Computed values

1. SnCSi (P-3m1): HSE06 bulk elastic modulus 116 GPa
2. Ga₃Bi₃Te₄Se₂ (P-1): PBEsol bulk elastic modulus 40 GPa
3. Mg₂ZrGeN₄ (Pmn2₁): PET-OMat-S (machine-learned potential) bulk elastic modulus 132 GPa
4. ordered Sn₀.₂₅Ge₀.₃₇₅Si₀.₃₇₅ (Amm2): LDA bulk elastic modulus 71 GPa